Simulation summary

- a shorted capacitor of tetragonal (P42/nmc) ZrO2 (100) between Ir(110) electrodes, 8 cation planes thick, clamped to the polar phase's lattice, pseudocubic indices, fourfold axis in the plane along the polar phase's long axis, fcc Ir strained to fit the film, abrupt single-domain model: RPBE on r2SCAN+rVV10 geometries (remark: not checked against measurements) energy relative to the same capacitor with the film in the polar phase 19 meV per formula unit, interface and electrostatic-field part of the energy difference from the polar capacitor -0.22 J/m²
- shorted capacitor of monoclinic (P21/c) Hf0.5Zr0.5O2 (001) between RuAl(110) electrodes, 8 cation planes thick, ordered alloy, clamped to the polar phase's lattice, twofold axis a along the polar phase's long axis, CsCl-type RuAl strained to fit the film, abrupt single-domain model: spin-polarized r2SCAN+rVV10 on geometries relaxed without spin (remark: not checked against measurements) energy relative to the same capacitor with the film in the polar phase -21 meV per formula unit